DFT results

With DFT (r2SCAN), we obtain for an O atom (bonded to 3 In and 1 Ga; 3.49 Å from the defect) at interstitial H (charge -1; as a hydroxyl; nearest metals Ga at 2.4 Å, In at 2.5 Å, In at 2.7 Å, In at 2.7 Å and In at 2.8 Å) in In-Ga-O in the amorphous phase (In:Ga at. ratio 2:1) (remark: not checked against measurements; a learned potential made the glass; metals trap two of the electrons, and in HSE06 such forms are almost never as stable as charge +1; without the cell's charged background, about 0.2 eV higher per unit of positive charge; with the core hole its sign may differ) an O 1s XPS binding energy shift (initial-state approximation) referenced to the mean of all O sites in the defect-free film of 0.16 eV and a ΔEB(O 1s, initial state) with respect to the same site in the defect-free cell of -0.18 eV.

Calculations on an O atom (bonded to 1 In and 2 Ga; 3.40 Å from the defect) at an O vacancy (charge +2; the missing O was bonded to 1 In and 2 Ga; nearest metals Ga at 2.0 Å, Ga at 2.1 Å, In at 2.2 Å, Ga at 3.3 Å and Ga at 3.5 Å) in In-Ga-O in the amorphous phase (In:Ga at. ratio 1:2) with DFT (r2SCAN) (remark: not checked against measurements; a learned potential made the glass; without the cell's charged background, about 0.2 eV higher per unit of positive charge; with the core hole its sign may differ) yield an O 1s XPS binding energy shift (initial-state approximation) referenced to the mean of all O sites in the defect-free film of 0.24 eV and a ΔEB(O 1s, initial state) with respect to the same site in the defect-free cell of 0.70 eV.

With DFT (r2SCAN), we obtain for an O atom (bonded to 3 Ga; 3.65 Å from the defect) at interstitial H (charge -1; as H on metal; nearest metals Ga at 1.6 Å, Zn at 1.9 Å, Ga at 3.0 Å, Ga at 3.2 Å and Ga at 3.2 Å) in Ga-Zn-O in the amorphous phase (Ga:Zn at. ratio 5:1) (remark: not checked against measurements; a learned potential made the glass; usually not the lowest form at this charge; without the cell's charged background, about 0.2 eV higher per unit of positive charge; with the core hole its sign may differ) an O 1s XPS binding energy shift (initial-state approximation) referenced to the mean of all O sites in the defect-free film of 0.84 eV and a ΔEB(O 1s, initial state) with respect to the same site in the defect-free cell of -0.05 eV.

With DFT (r2SCAN), we obtain for an O atom (bonded to 2 In and 1 Ga; 3.53 Å from the defect) at an O vacancy (charge +2; the missing O was bonded to 1 In and 3 Zn; nearest metals Zn at 1.9 Å, Zn at 2.4 Å, Zn at 2.4 Å, In at 2.6 Å and Zn at 3.1 Å) in amorphous InGaZnO_x (In/Ga/Zn molar ratio 2/1/2) (remark: not checked against measurements; a learned potential made the glass; without the cell's charged background, about 0.2 eV higher per unit of positive charge; with the core hole its sign may differ) an O 1s XPS binding energy shift (initial-state approximation) referenced to the mean of all O sites in the defect-free film of 0.52 eV and a ΔEB(O 1s, initial state) with respect to the same site in the defect-free cell of 0.44 eV.